Mo(PF₃)₆ adsorbed on the Cl-precovered (2.4 nm⁻²), Si-terminated (112) surface of tetragonal MoSi₂ (slab area 1.65 × 10⁻¹⁴ cm² per cell) was studied in rev-vdW-DF2, where its max. Mo-P bond length (adsorbate) equals 2.37 Å and its max. F-P bond length (adsorbate) equals 1.58 Å.